r2SCAN+rVV10 gives triclinic WSbO5 (P-1, triclinic) a calculated E_g of 1.71 eV.
DFT (r2SCAN) gives triclinic Ca3NbO5 (P1, triclinic) a formation energy of -3.07 eV/atom.
DFT (r2SCAN) gives orthorhombic Cu3MnGa2Se6 (Fdd2, orthorhombic) a cell volume per atom of 22.0 Å^3/atom.
DFT (r2SCAN) gives cubic TaPt3 (Pm-3m, cubic) a bulk modulus of 283 GPa.
DFT (r2SCAN) gives monoclinic FeIn2Si (P2_1/m, monoclinic) a formation energy of -0.10 eV/atom.
hybrid DFT (HSE06) gives trigonal ZrSi2N4 (P-3m1, trigonal) a calculated min. direct gap of 2.33 eV.
r2SCAN+rVV10 gives triclinic TiGeMoS4 (P1, triclinic) a cell volume per atom of 19.1 Å^3/atom.
DFT (r2SCAN) gives monoclinic TmPtScO5 (C2/c, monoclinic) a cell volume per atom of 11.8 Å^3/atom.
r2SCAN+rVV10 predicts that tetragonal NiCu4P2 (P4/mmm, tetragonal) has a total magnetic moment per atom of 0.00 μB/atom.
r2SCAN+rVV10 gives a (201)-oriented surface of orthorhombic FeTe2 (iron ditelluride) (Pnma, orthorhombic) (no spin) a vacuum work function of 4.74 eV.
DFT (r2SCAN) gives orthorhombic Ca3SiSe5 (Pbcm, orthorhombic) a calculated density of 3.63 g/cm^3 and a crystal binding energy relative to isolated atoms of 4.32 eV/atom.
DFT (r2SCAN) predicts that orthorhombic Mg2SbN3 (Ccc2, orthorhombic) (no spin) has a calculated E_g of 1.65 eV.